Zr4Ni5Pt3Sn4 in P-43m
functional: r2SCAN+rVV10
calculated band gap: 0.00 eV

C4H7BrINS2 in Cc
functional: DSH
calculated smallest direct gap: 4.612 eV

RuTi2O6 in P312, +1.5% biaxial strain in the (0001) plane, other dimensions held
functional: r²SCAN
magnetic moment: 0.22 μB/atom

NbW2ZrC4 in C2/m
functional: SevenNet-0 (machine-learned potential)
remark: without LO-TO splitting
highest zone-center phonon: 579 cm-1